Task: estimate the DFT (r2SCAN) result for Ni2SbTe (P-6m2).
Answer: volume 17.7 Å³/atom